Calculated properties

Task: estimate the ωB97M-V//r2SCAN+rVV10 result for bis(ethylbenzene)molybdenum adsorbed on α-cristobalite SiO₂(101) (Si-H coverage 4.9 nm⁻²) (in-plane cell area 1.63 nm²) (remark: not checked against measurements).
Answer: E_ads of the molecule (negative = bound) -0.71 eV

Task: estimate the ωB97M-V//r2SCAN+rVV10 result for (cyclopentadienyl)tris(dimethylamido)zirconium adsorbed on a full inhibitor layer of (dimethylamino)trimethylsilane (bound by SiMe3(NMe2) + H* → SiC3H9* + C2H7N; 2.5 per nm²), less one molecule per cell, on amorphous HfO2 with 6.7 OH per nm² (1.19 nm² cell) (remark: not checked against measurements; one patch of a glass that a learned potential made).
Answer: E_ads of the molecule (negative = bound) -1.29 eV